{"compound": "TaWS3Se", "system": "nanosheet", "method": "r2SCAN+SOC", "remark": "doubtful", "work function [eV]": 5.64}
{"compound": "Ti5O2", "system": "(001) thin film, about 8 Å thick, with V for the outermost Ti", "method": "rev-vdW-DF2", "work function [eV]": 3.32}